Computed values

amorphous InGaZnO4, In atom (with a share of the trapped electrons; neighbours O at 2.18, 2.19, 2.21, 2.24 and 2.40 Å; nearest metal In at 2.81 Å; 5.38 Å from the defect) at interstitial H (charge -1; as a hydroxyl; nearest metals Zn at 2.2 Å, Zn at 2.3 Å, Ga at 2.4 Å, In at 2.7 Å and In at 3.0 Å) by r²SCAN ΔSCF (remark: not checked against measurements; a learned potential made the glass; it may ionize in a larger cell; metals trap two of the electrons, and in HSE06 such forms are almost never as stable as charge +1; includes a lasting rearrangement of the glass; without the cell's charged background, about 0.2 eV higher per unit of positive charge) -> In 3d core-level shift (CLS) from the mean In binding energy in the pristine film -0.53 eV
amorphous InGaZnO_x (In/Ga/Zn molar ratio 1/1/2), In atom (with a share of the trapped electrons; neighbours O at 2.11, 2.21, 2.31 and 2.52 Å; nearest metal Ga at 2.56 Å; 3.98 Å from the defect) at interstitial H (charge -1; as a hydroxyl; nearest metals Ga at 2.5 Å, In at 2.7 Å, Ga at 2.8 Å, In at 3.0 Å and Zn at 3.1 Å) by r²SCAN ΔSCF (remark: not checked against measurements; a learned potential made the glass; the structure isn't a minimum in HSE06; metals trap two of the electrons, and in HSE06 such forms are almost never as stable as charge +1; includes a lasting rearrangement of the glass; without the cell's charged background, about 0.2 eV higher per unit of positive charge) -> In 3d core-level shift (CLS) from the mean In binding energy in the pristine film 0.01 eV
amorphous Al$_{2}$O$_{3}$/amorphous InGaZnO$_{4}$ heterostructure, In atom (bonded to 5 O at 2.02 to 2.32 Å; 2.5 Å into the amorphous InGaZnO4 from the interface) in a stack by PBEsol ΔSCF on HSE06 geometries (remark: atoms' shifts narrowly missed their lab check; one small model of the interface) -> In 3d XPS peak shift towards higher binding energy from the average position inside the amorphous InGaZnO$_{4}$ -0.45 eV, In 3d binding-energy shift in the initial-state approximation, referenced to the mean line inside the amorphous InGaZnO$_{4}$ layer -0.53 eV, final-state part of the In 3d CLS (vs. a-InGaZnO$_{4}$ interior mean) 0.08 eV
amorphous In-Ga oxide (In:Ga = 3:1), In atom (neighbours O at 2.17, 2.19, 2.22, 2.23, 2.23, 2.41 and 2.44 Å; nearest metal In at 3.26 Å; 2.81 Å from the defect) at interstitial H (charge +1; as a hydroxyl; nearest metals In at 2.7 Å, In at 2.8 Å, In at 2.8 Å, Ga at 3.0 Å and In at 3.2 Å) by HSE06 ΔSCF on r²SCAN geometries (remark: not checked against measurements; a learned potential made the glass; includes a lasting rearrangement of the glass; without the cell's charged background, about 0.2 eV higher per unit of positive charge) -> In 3d core-level shift (CLS) from the mean In binding energy in the pristine film -0.06 eV